DFT results

SmMoO₃ (#62) by r2SCAN+U -> calculated density 7.63 g/cm³, decomposition energy (negative if stable) -44 meV per atom
LiGaGeSi₄As₂ (#156) by r2SCAN+rVV10 -> calculated density 3.66 g/cm³, decomposition energy (negative if stable) 67 meV per atom, cohesion energy 3.97 eV/atom